- 4H-SiC, point defect Cd_Si, 4H, charge state +1, S = 3/2, hexagonal Si site, approximately C_3v symmetry: DD-PBE0 on HSE06 geometries (remark: such values missed their lab check; not corrected for spin contamination; values under 150 MHz may be the supercell's) ZFS parameter D (spin-spin only) 81 MHz, magnitude of the zero-field splitting parameter E (spin-spin contribution only) 0.00 MHz